Simulation summary

We ran r²SCAN on TaCo₄Au (F-43m, No. 216) and found that its Re ε_r at 633 nm wavelength is -1.0 and its imaginary relative permittivity (2nk) at 633 nm is 23.
We ran r2SCAN+U on K14Fe4O13 (P21/c) and found that its m_h* (∥ a) is 16 mₑ.
When NaBiCu₂F₈ (I422, No. 97) is calculated with r2SCAN+U, the average volume per atom is 12.8 Å3/atom.
When α-copper molybdate is calculated with r²SCAN, the calculated a_V (lowest direct gap) is 3.98 eV, the logarithmic derivative of the magnetic moment with respect to volume is 0.08 and the B is 47.7 GPa. As measured, CuMoO4 (γ, P-1) has a bulk modulus of 68 GPa (third-order Birch-Murnaghan fit, B' = 3.1, high-pressure powder XRD).